Simulation summary

formula  space group  system  functional  remark  defect formation enthalpy ΔHf [eV]
N₂TaTi  I4₁/amd  neutral N vacancy (V_N), μ_N taken from the elemental phase  PBEsol on rescaled r2SCAN geometries  not checked against measurements; the real crystal is probably full of vacancies, unlike this ideal one  2.63